Simulation summary

Ni3 Ti5 in Im-3m, #229 by DFT (PBEsol) => density of electronic states g(E) within roughly 0.2 eV on either side of the Fermi level 1.614 states/eV per atom, Voigt–Reuss–Hill shear modulus 26.80 GPa, polycrystalline Young's modulus (Hill) 75.98 GPa, C<sub>11</sub> 201.3 GPa, C<sub>12</sub> 129.6 GPa, C<sub>44</sub> 22.03 GPa
Ti6O in P-31m, -1% uniaxial strain along [0001] by WC => density of electronic states g(E) within roughly 0.2 eV on either side of the Fermi level 0.765 states/eV per atom
InCu2Sb in P4/mmm by rSCAN => density of electronic states g(E) within roughly 0.2 eV on either side of the Fermi level 0.428 states/eV per atom, avg. Fermi velocity v<sub>F</sub> 9.795 10⁵ m/s
CrB2 in R-3m, +2.4% biaxial strain in the (10-10) plane by optB88-vdW => density of electronic states g(E) within roughly 0.2 eV on either side of the Fermi level 0.445 states/eV per atom
La4Ag2InGa in R-3m by DFT (PBEsol) => density of electronic states g(E) within roughly 0.2 eV on either side of the Fermi level 1.109 states/eV per atom
Mo1 Se4 Ti1 in Cm, #8 by rVV10 => density of electronic states g(E) within roughly 0.2 eV on either side of the Fermi level 0.663 states/eV per atom
Ag1 F6 Tl1 V1 in F-43m, #216, (111) plane strained biaxially by -4.5%, remaining dimensions unchanged by DFT (r2SCAN) (remark: doubtful: the run may have ended in a false, metastable or unconverged electronic or spin state) => density of electronic states g(E) within roughly 0.2 eV on either side of the Fermi level 0.911 states/eV per atom, strain energy 28.21 meV per atom
Hf1 S1 Te5 Zr2 in Cm, #8, (001) biaxial strain, ε = -0.5% by r2SCAN+D3(BJ) => density of electronic states g(E) within roughly 0.2 eV on either side of the Fermi level 0.177 states/eV per atom, strain energy 0.306 meV per atom, average in-plane stress (tensile positive) -0.263 GPa